First-principles data

We ran r2SCAN meta-GGA on hexagonal PtYAs [No. 194] and found that its formation energy from the elements is -1.4 eV/atom. We ran r2SCAN+rVV10 on tetragonal Hg4SiO4 [No. 88] and found that its formation energy from the elements is -1.1 eV/atom. We ran r2SCAN meta-GGA on HfMoO2(PO4)2 [P4/n] and found that its formation energy from the elements is -2.6 eV/atom. When cubic MgKH3 [No. 221] is calculated with r2SCAN meta-GGA, the formation energy from the elements is -0.4 eV/atom.